[PBEsol] NbRhGe (F-43m, no. 216), uniaxially strained by +1.5% along [110]: calculated direct gap E_g,dir = 0.936 eV
[r²SCAN] AlCu (P6/mmm): lowest Γ-point phonon frequency excluding acoustic modes (imaginary reported as negative) = 81.29 cm^-1
[PET-OMAD-S (machine-learned potential)] ordered PbSi1.5Ge1.5 (Cm, no. 8): G_Hill = 25.85 GPa, Young's modulus (Voigt–Reuss–Hill average) = 66.99 GPa, highest Γ-point phonon frequency of the simulation cell = 381.8 cm^-1, ΔH_mix relative to PbSi3 (C2/m) and PbGe3 (C2/m) = 11.19 meV per atom, Poisson's ratio (Voigt–Reuss–Hill average) = 0.296, polycrystalline longitudinal sound velocity = 3.907 km/s
[HSE06] Sn6STe5 (P-3m1, no. 164), at p = 3 GPa: V/N = 29 A^3/atom